Simulation summary

optB88-vdW//rev-vdW-DF2 gives CH3 on EtCp-precovered Mo(110) (2.3 EtCp/nm²) (simulation cell of 1.75 nm² in the surface plane) (remark: the same calculation in rev-vdW-DF2 missed its lab check on clean surfaces; the clean surface's cell may differ in width) a weakening of adsorption relative to the clean surface (positive if weaker) of 0.17 eV. optB88-vdW//rev-vdW-DF2 predicts that SiHCl3 coadsorbed with a pre-existing acetylacetonate adlayer (2.6 acac per nm²) on a Co/Si-terminated CoSi(100) slab (1.56 nm² cell, acac: acetylacetonate) (remark: the same calculation in rev-vdW-DF2 missed its lab check on clean surfaces; a pose with a barely broken bond is lower; an adsorbed state may be short-lived; it may split as it lands; the clean surface's cell may differ in width; it binds differently on the clean surface) has a weakening of adsorption relative to the clean surface (positive if weaker) of 0.49 eV. RPBE//rev-vdW-DF2 predicts that Ir(MeCp)(cod) adsorbed on Ir(211) precovered with 1.1 (MeCp) per nm² (1.82 nm² cell, cod: 1,5-cyclooctadiene) (remark: the same calculation in rev-vdW-DF2 missed its lab check on clean surfaces; an adsorbate's ring lies on the surface, and has nearly left its metal; it binds differently on the clean surface) has a weakening of adsorption relative to the clean surface (positive if weaker) of 0.82 eV. r2SCAN+rVV10//rev-vdW-DF2 gives CH2 on Rh(111) + 2.5 Me-amd/nm² precoverage (1.57 nm² cell, Me-amd: N,N'-dimethylacetamidinate) (remark: the same calculation in rev-vdW-DF2 missed its lab check on clean surfaces; the slab's lower magnetic state isn't used; the clean surface's cell may differ in width) a weakening of adsorption relative to the clean surface (positive if weaker) of 0.08 eV. r2SCAN+rVV10//rev-vdW-DF2 predicts that SiHI2 on Ni/Si-terminated NiSi(111) in the presence of preadsorbed CO (8.6 × 10¹⁴ cm⁻²) (simulation cell of 1.16 nm² in the surface plane) (remark: the same calculation in rev-vdW-DF2 missed its lab check on clean surfaces; the layer rearranges into a higher form than its reference, and a lower one may exist; an adsorbed state may be short-lived) has a weakening of adsorption relative to the clean surface (positive if weaker) of 1.96 eV. RPBE//rev-vdW-DF2 gives CH3 on NiAl(110) with mixed Al/Ni termination and an iPr-amd precoverage of 1.2 per nm² (1.64 nm² cell, iPr-amd: N,N'-diisopropylacetamidinate) (remark: the same calculation in rev-vdW-DF2 missed its lab check on clean surfaces; the clean surface's cell may differ in width) a weakening of adsorption relative to the clean surface (positive if weaker) of 0.16 eV. rev-vdW-DF2 gives SiHI2 on the Si-terminated RhSi(011) surface (MnP type, axes b < a < c) with a precoverage of 8.8 Cl per nm² (simulation cell of 1.58 nm² in the surface plane) (remark: this method missed its lab check on clean surfaces; an adsorbed state may be short-lived) a weakening of adsorption relative to the clean surface (positive if weaker) of 0.61 eV. r2SCAN+rVV10//rev-vdW-DF2 predicts that SiH3Cl on Si-terminated TaSi2(10-12) with 3.9 preadsorbed N(CH3)2 per nm² (simulation cell of 1.53 nm² in the surface plane) (remark: the same calculation in rev-vdW-DF2 missed its lab check on clean surfaces; a pose with a barely broken bond is lower; an adsorbed state may be short-lived; it may split as it lands; it binds differently on the clean surface) has a weakening of adsorption relative to the clean surface (positive if weaker) of 0.69 eV. rev-vdW-DF2 gives CH3CH(CH3)OH on Ru(0001) + 3.1 Me-amd/nm² precoverage (1.59 nm² cell, Me-amd: N,N'-dimethylacetamidinate) (remark: this method missed its lab check on clean surfaces; the clean surface's cell may differ in width; it binds differently on the clean surface) a weakening of adsorption relative to the clean surface (positive if weaker) of 0.52 eV. r2SCAN+rVV10//rev-vdW-DF2 predicts that SiH3CH3 adsorbed on Si-terminated IrSi(011) (axes b < a < c) precovered with 7.6 Si per nm² (1.57 nm² cell) (remark: the same calculation in rev-vdW-DF2 missed its lab check on clean surfaces; it may split as it lands) has a weakening of adsorption relative to the clean surface (positive if weaker) of 0.09 eV. RPBE//rev-vdW-DF2 gives H2O adsorbed on Si-terminated NiSi2(111) precovered with 15.6 Si per nm² (1.15 nm² cell) (remark: the same calculation in rev-vdW-DF2 missed its lab check on clean surfaces; it binds differently on the clean surface) a weakening of adsorption relative to the clean surface (positive if weaker) of 0.00 eV. rev-vdW-DF2 gives AlCl3 adsorbed on Al-terminated γ-TiAl(110) precovered with 4.4 N(CH3)2 per nm² (1.37 nm² cell) (remark: this method missed its lab check on clean surfaces; the surface itself rearranges; the layer rearranges into a higher form than its reference, and a lower one may exist; it binds differently on the clean surface) a weakening of adsorption relative to the clean surface (positive if weaker) of 1.04 eV. optB88-vdW//rev-vdW-DF2 gives MoH2Cp2 adsorbed on Si-terminated tetragonal MoSi2(112) precovered with 4.8 CH3 per nm² (simulation cell of 1.65 nm² in the surface plane) (remark: the same calculation in rev-vdW-DF2 missed its lab check on clean surfaces; an adsorbed state may be short-lived; it binds differently on the clean surface) a weakening of adsorption relative to the clean surface (positive if weaker) of 0.79 eV. optB88-vdW//rev-vdW-DF2 predicts that atomic Cl adsorbed on Si-terminated CoSi2(111) precovered with 1.3 iPr-amd per nm² (1.49 nm² cell, iPr-amd: N,N'-diisopropylacetamidinate) (remark: the same calculation in rev-vdW-DF2 missed its lab check on clean surfaces; the clean surface's cell may differ in width) has a weakening of adsorption relative to the clean surface (positive if weaker) of -0.25 eV. optB88-vdW//rev-vdW-DF2 predicts that Ti(CH3)Cl3 on Cl-covered, Si-terminated TiSi2(111) (C54 phase, Cl coverage 10.3 nm⁻²) (simulation cell of 1.36 nm² in the surface plane) (remark: the same calculation in rev-vdW-DF2 missed its lab check on clean surfaces; the surface itself rearranges; the layer rearranges into a lower form than its reference; it may split as it lands; an adsorbed state may be short-lived; the layer has a lower arrangement that the search missed; may include a further rebuilding of the surface; it binds differently on the clean surface) has a weakening of adsorption relative to the clean surface (positive if weaker) of 0.57 eV.